DFT results

When cubic perovskite barium ruthenate (Pm-3m) is calculated with hybrid DFT (HSE06) (remark: doubtful), the DOS within ~0.2 eV of EF is 0.191 states/eV per atom and the max. atomic spin moment ms is 1.164 μ_B.
When HfZrSe2Te2 (P2/m) (at the lattice parameters of ZrTiSe2Te2) is calculated with HSE12, the DOS within ~0.2 eV of EF is 0.062 states/eV per atom.